a (10$\bar{1}$0) slab in vacuum with 5 cation layers cleaved from bulk wurtzite GaN (space group P6_3mc) (uncovered surfaces) was studied in r²SCAN+rVV10 (remark: not checked against measurements), where its surface stress f along the 3.19 Å cell axis (f > 0 for tension) equals -1.95 N/m, its tension-positive surface stress at right angles to the cell's 3.19 Å side equals -1.16 N/m and its absolute off-diagonal component of the surface stress tensor, with one axis along the 3.19 Å cell edge equals 0.00 N/m.